{"compound": "CeNi4In", "space_group": "F-43m", "method": "r²SCAN", "bulk modulus B_0 [GPa]": 147}
{"compound": "Co4Ni3", "space_group": "I4/mmm, tetragonal", "method": "r²SCAN", "volumetric mass density [g/cc]": 9.15, "energy relative to competing phases [meV/atom]": 22, "E_coh per atom [eV atom⁻¹]": 4.70, "electronic density of states at the Fermi level N(E_F) [per eV per atom]": 0.69}
{"compound": "Ti2InC", "space_group": "P63/mmc", "system": "(10-11) surface", "method": "r2SCAN+rVV10", "surface energy σ [J/m²]": 2.28}
{"compound": "NbNi4 (100) surface", "space_group": "Imma, orthorhombic", "system": "without spin polarization", "method": "r²SCAN", "WF [eV]": 4.69}
{"compound": "Sc2TcAg", "space_group": "P4/mmm, tetragonal", "method": "r2SCAN+rVV10", "bulk modulus B_0 [GPa]": 106}
{"compound": "BaPd5Si2", "space_group": "Immm", "method": "r²SCAN", "elastic shear modulus [GPa]": 40, "E-modulus [GPa]": 105}
{"compound": "SrZrTeO6 (0001) surface", "space_group": "P312, trigonal", "method": "band alignment (HSE06, as a correction to r2SCAN)", "barrier height for electron injection from InP (HSE06) [eV]": 2.58, "HSE06 VBO for holes coming from InP [eV]": 0.65, "lower of the electron and hole barriers from InP (HSE06, most stable facet) [eV]": 0.65}
{"compound": "Mn2O3", "space_group": "Ia-3", "method": "r²SCAN", "volumetric mass density [g/cc]": 5.02, "E_coh per atom [eV atom⁻¹]": 5.07, "electronic density of states at the Fermi level N(E_F) [per eV per atom]": 0.36, "expt.": "density = 4.81 g/cm³ (given as specific gravity), cohesive energy = 2267.9 kJ/mol (298.15 K, atomisation enthalpy at 298 K)"}